Computed values

Pb<sub>2</sub>SSe in P4/mmm, #123
functional: PET-OMAD-S (machine-learned potential)
energy of mixing from PbSe and PbS in the Fm-3m structure: 11.08 meV/atom